Simulation summary

crystal, symmetry, method, result
ordered Cd0.25Hg0.25Zn0.5Se, P3m1, r2SCAN, conduction-band effective mass 0.08 mₑ
CCr2, P-3m1, PBEsol, DOS within ~0.2 eV of E_F 0.724 states/eV per atom; average electron speed at the Fermi level 3.787 10⁵ m/s